Computed values

1. atomic H adsorbed on Al-terminated θ-CuAl2(001) precovered with 4.8 N(CH3)2 per nm², 1.46 nm² cell: rev-vdW-DF2 (remark: the surface itself rearranges; the search may have missed a lower arrangement of the layer) adsorbate net charge from Bader charge analysis -0.65 e, adsorption-induced work function change -0.02 eV, highest adsorbate normal-mode frequency (harmonic approximation) 1369 cm-1
2. HF on clean Ru(0001), coverage 0.99 per nm², intact: r²SCAN+rVV10 Q_Bader(adsorbate), net -0.05 e, work function change upon adsorption -0.09 eV